Computed values

Compound; Space group; Case; Method; Result
Nb8Ta3AlMo4; Pm-3m; -; r²SCAN; D(E) averaged from about 0.4 eV below to about 0.4 eV above EF 0.873 states/eV per atom
V2Pt2S6TeSe; P1; no spin; rMS-RPBEl; D(E) averaged from about 0.4 eV below to about 0.4 eV above EF 0.440 states/eV per atom
Mn3Se4; P63/m; spins ferromagnetic; SCAN; "D(E) averaged from about 0.4 eV below to about 0.4 eV above EF 0.425 states/eV per atom; near-EF spin polarization 97.86 %; largest atomic spin magnetic moment 4.195 μ_B"
Ga2Sn4BiAs; P1; -; SG4; D(E) averaged from about 0.4 eV below to about 0.4 eV above EF 0.195 states/eV per atom
Ta7Pt6; R-3m; -; r²SCAN; D(E) averaged from about 0.4 eV below to about 0.4 eV above EF 0.659 states/eV per atom
ZrNbHg6; Amm2; -; r²SCAN; D(E) averaged from about 0.4 eV below to about 0.4 eV above EF 0.623 states/eV per atom
UPd2Si2; I4/mmm; (001) in-plane biaxial strain of +2.4%; HSE; D(E) averaged from about 0.4 eV below to about 0.4 eV above EF 0.570 states/eV per atom
LuPdAl; Pnma; uniaxial [001] strain of +3%; HISS; "D(E) averaged from about 0.4 eV below to about 0.4 eV above EF 0.327 states/eV per atom; elastic strain energy 3.717 meV atom⁻¹; uniaxial stress σ (positive in tension) 2.154 GPa"
Rh2AgGe; Pm-3m; -; HSE; D(E) averaged from about 0.4 eV below to about 0.4 eV above EF 0.333 states/eV per atom
MoReS2Te2; Cm; -; r²SCAN+D3(BJ); D(E) averaged from about 0.4 eV below to about 0.4 eV above EF 0.234 states/eV per atom
MnFeAu4Pd3; P1; -; GGA-PBEsol; "D(E) averaged from about 0.4 eV below to about 0.4 eV above EF 0.570 states/eV per atom; near-EF spin polarization -43.93 %; largest atomic spin magnetic moment 3.945 μ_B"
wurtz-kesterite Ag2FeSiS4; -; up-down-up-down spin configuration; DFT-LDA; "D(E) averaged from about 0.4 eV below to about 0.4 eV above EF 0.375 states/eV per atom; largest atomic spin magnetic moment 2.922 μ_B; energy difference E − E(ferromagnetic start) -10.26 meV per Fe atom"